Simulation summary

* hexagonal SrNiO3 (P63/mmc), +3% uniaxial strain along [1-100], other dimensions held: HSE06 mean distance to the nearest neighbour 2.019 Å, shortest distance from Sr to its first shell of neighbours 2.697 Å, longest distance from Sr to its first shell of neighbours 2.967 Å
* Si3GeC4 (P3m1): HSE12 (remark: doubtful: it includes the strain energy of another functional's geometry) energy relative to the Cm order with 42% unlike pairs 4.967 meV/atom